Crystal & Symmetry & System & Theory & Remark & Result & expt. \\
\hline
O2 Si1 & C222$_1$, no. 20 & (110) surface plane, 13.1 Å film & PET-MAD-S 1.6 (machine-learned potential) & - & surface energy 1.83 J/m^2 & O2 Si1 (amorphous, fused silica): mean surface energy = 0.3 J/m² (approximate, solid-vapour) \\
Al2 Co1 Cu1 & P4/mmm, no. 123 & (110) surface plane, 4.0 Å film & RPBE & - & work function φ 4.56 eV & - \\
zinc-blende Si$_{0.5}$Ge$_{0.5}$ & - & $\mathrm{C_{Ge}}$, 6.25% C & GGA-PBEsol & - & unit cell dimension a 5.476 angstrom; mean dopant-site bond length (CN = 4) 1.993 angstrom; change in average atomic volume -4.295 % & - \\
C3 Ge2 Si5 & C2, no. 5 & (100) surface plane, 15.3 Å film & GGA-PBE & - & E$_{vac}$ − E$_{CBM}$ 4.25 eV & - \\
Fe2SiP & Pmc21 & (010) surface, 5.9 Å film & GGA-PBEsol & doubtful & work function φ 4.42 eV & - \\
ordered GaP$_{0.25}$As$_{0.75}$ & R3m, no. 160 & (11$\bar{2}$0) surface plane, 8.0 Å film & SevenNet-l3i5 (machine-learned potential) & - & surface energy 0.58 J/m^2 & - \\
Al1 Sb1 & I$\bar{4}$m2, no. 119 & (100) surface plane, 8.2 Å film & r²SCAN & - & work function φ 4.46 eV & Al1 Sb1 (zincblende, F-43m): work function = 4.86 eV \\
Ba2 O8 Te1 W1 & I$\bar{4}$, no. 82 & - & GGA-PBEsol & - & ε$_∞$ (isotropic average) 3.602; directionally averaged long-wavelength refractive index 1.898; n$_e$ − n$_o$ 0.008 & - \\
As2 Au1 Co1 & P$\bar{3}$m1, no. 164 & (10$\bar{1}$0) surface plane, 13.3 Å film & GGA-PBE & - & surface energy 0.51 J/m^2 & - \\
BaTiO3 & Pm & neutral Ti vacancy, 30-atom cell & r²SCAN & - & largest on-site spin moment 0.484 Bohr magnetons & - \\
Ge2 Pt3 & Cmcm, no. 63 & (100) surface plane, 5.3 Å film & PET-OMAD-S (machine-learned potential) & - & surface energy 1.27 J/m^2 & - \\
Pb2 S3 Sn1 & I4/mmm, no. 139 & (110) surface plane, 8.9 Å film & HSE06@PBE & - & calculated direct gap E$_g$,dir 1.155 eV & - \\
alpha-FeSO$_4$ & Cmcm, no. 63 & - & GGA-PBE & - & formation energy per atom -1.23 eV/atom & formation enthalpy = -928.85 kJ/mol (298 K) \\
β-SnTe & - & (001) surface plane, 6.3 Å film & LDA & - & E$_{vac}$ − E$_{CBM}$ 3.66 eV & SnTe (Fm-3m): electron affinity = 4.2 eV (8e+20 carriers per cm³, from Al-Al2O3-SnTe junction, tunnelling) \\
Bi1 Sb1 Se3 & - & $\mathrm{v_{Bi}}^{0}$ in a sheet, 20-atom cell & GGA-PBE & doubtful: the moment doesn't fit the electron count, so bands are partly filled on this k-mesh & calculated largest gap near E$_F$ 0.465 eV; calculated energy of the lowest unoccupied state relative to the highest occupied state 0.000 eV & - \\
Ca1 Ga1 Pt1 & Pnma, no. 62 & (010) surface plane, 4.4 Å film & r²SCAN & - & mean nearest-neighbour (NN) spacing 2.572 angstrom; vertical distance between the film's topmost and bottommost nuclei 2.573 angstrom; shortest interatomic contact 2.412 angstrom & - \\
Pd1 Pt1 Si1 & C2/m, no. 12 & (010) surface plane, 5.9 Å film & GGA-PBEsol & - & surface energy 1.56 J/m^2 & - \\
O6 Pb1 Sr1 Ti2 & Amm2, no. 38 & $\mathrm{v_{O}}^{0}$ (site 2 of 4), 30-atom cell & GGA-PBE & - & calculated largest gap near E$_F$ 1.394 eV; calculated energy of the lowest unoccupied state relative to the highest occupied state 0.132 eV & Pb0.5Sr0.5TiO3 (alloy): optical gap = 3.55 eV (film) \\
Ga1 Lu1 O3 & P3m1, no. 156 & $\mathrm{Zr_{Lu}}$, under -3.6% of biaxial strain in the (0001) plane (on the ordered crystal's own axes), 25% Zr & SCAN & doubtful & net spin magnetization integrated over the cell 0.079 Bohr magnetons; largest on-site spin moment 0.005 Bohr magnetons & - \\
TaWMoP3 & Amm2 & (010) surface, 9.7 Å film & GGA-PBE & doubtful: it includes the strain energy of another functional's geometry & surface energy 2.51 J/m^2 & - \\
Al1 As1 Ga2 In1 N3 & Cm, no. 8 & - & r²SCAN & - & average bond length from N to its 4 closest atoms 2.067 angstrom; average bond length from As to its 4 closest atoms 2.443 angstrom & - \\
zinc-blende GaSb & - & - & LDA & - & largest normal-mode wavenumber at the simulation cell's Brillouin-zone center 226.3 cm^-1 & - \\
Co1 Fe3 & - & (010)-oriented film, about 8 Å thick ({110} on the underlying cubic axes) & r²SCAN & - & net spin moment 2.55 μ_B/atom & - \\
In & - & (001) film, about 14 Å thick, with Au for the outermost In & GGA-PBE & - & mean nearest-neighbour (NN) spacing 3.038 angstrom; vertical distance between the top and bottom atoms 10.21 angstrom; shortest interatomic distance between a substituted site and the remainder of the film 2.838 angstrom & - \\